Calculated properties

crystal & functional & remark & result \\
\hline
TiHCpCl2 adsorbed on Al-terminated Al3Ti(110) & rev-vdW-DF2 & - & minimum bond length from adsorbed-species titanium to surface aluminum 2.98 angstrom; minimum Ti(ads)-Ti(surf) bond distance 3.00 angstrom; minimum bond length from adsorbed-species chlorine to surface aluminum 2.31 angstrom; minimum bond length from adsorbed-species hydrogen to surface titanium 1.80 angstrom; maximum Ti-C bond length within the adsorbate 2.41 angstrom; maximum C–C bond distance in the adsorbate 1.42 angstrom \\
Ti(CH3C(CH2)CH3)(CH3)Cl2 adsorbed on Al-terminated γ-TiAl(110) & rev-vdW-DF2 & some starts fell apart, so it may be short-lived & minimum bond length from adsorbed-species titanium to surface aluminum 2.70 angstrom; minimum Ti(ads)-Ti(surf) bond distance 2.71 angstrom; minimum bond length from adsorbed-species carbon to surface aluminum 2.11 angstrom; minimum bond length from adsorbed-species chlorine to surface aluminum 2.35 angstrom; maximum Ti-C bond length within the adsorbate 2.43 angstrom; maximum C–C bond distance in the adsorbate 1.55 angstrom \\